Calculated properties

otherwise hydrogen-terminated 4H-SiC(000-1) surface with steps one bilayer high, reaction N2(g) → N2* (addition to dangling bonds; one N atom bonds to each site) at an atom of a step's edge and a top atom bonded to it (bare Si and bare C), surface supercell of 2.62 nm² by transition-state theory on HSE06-D3(BJ)//r2SCAN+rVV10 (remark: r2SCAN+rVV10 missed its lab check on barriers) -> log10 of the number of barrier crossings per second per free site from the gas at 1 Torr, 1100 °C -2.2, log10 of the number of barrier crossings per second per free site from the gas at 1 Torr, 1350 °C -1.5, log10 of the number of barrier crossings per second per free site from the gas at 1 Torr, 1600 °C -1.0
Al(C<sub>2</sub>H<sub>5</sub>)I<sub>2</sub>(a) → Al(C<sub>2</sub>H<sub>5</sub>)I(a) + I(a) on the Al-terminated (001) face of θ-CuAl<sub>2</sub> by r2SCAN+rVV10//rev-vdW-DF2 (remark: the same calculation in rev-vdW-DF2 missed its lab check) -> E<sub>a</sub> from the adsorbed reactant 0.22 eV, apparent activation energy relative to the gas-phase reactant -1.74 eV
stepped Ru(10-15) with one top-plane Ru atom replaced by Al by RPBE on rescaled rev-vdW-DF2 geometries (remark: the same calculation in rev-vdW-DF2 missed its lab check on pure metals) -> Al_Ru defect formation energy with chemical potentials from solid Al and solid Ru -1.79 eV, energy of the impurity at this site relative to the same kind of site 3.9 Å deep (negative means more stable here) -1.01 eV
a free-standing (110) film of 2 cation layers cut from tetragonal (P42/nmc) ZrO2, indexed on a 3.6 × 3.6 × 5.2 Å cell, with 2 H2O taken up on each face per 26 Å² cell by PBEsol on r2SCAN+rVV10 geometries (remark: the same calculation in r2SCAN+rVV10 missed its lab check) -> E<sub>surf</sub> (mean of both faces, relative to the crystal and free H2O at 0 K) -0.28 J/m²